At the r²SCAN level, Ge5 Si1 Ti6 (space group C2) shows an average of the 7 shortest interatomic distances from the Ti site of 2.675 Å.